DFT results

ZrVTe4 [P-3m1] (superlattice with a 1 + 1 repeat) was studied in rev-vdW-DF2, where its formation energy from the elements equals -0.58 eV/atom.